First-principles data

| compound | symmetry | method | cell volume per atom [Å³ per atom] |
|---|---|---|---|
| eta-Mn3N2 | I4/mmm | DFT (r2SCAN) | 10.6 |